Formula  Symmetry  Case  Method  Surface energy [J/m2]
KScS2(10-14) surface  R-3m  -  r²SCAN  0.38
Ni5S8(111) surface  F-43m  spin-unpolarized  r2SCAN+rVV10  0.79